First-principles data

PET-MAD-S 1.6 (machine-learned potential) predicts that B5N3P2 (space group Imm2) has a B0 of 236 GPa. GGA-PBEsol predicts that Mg2Zn3Se3Te2 (space group R3m) has a B0 of 50 GPa.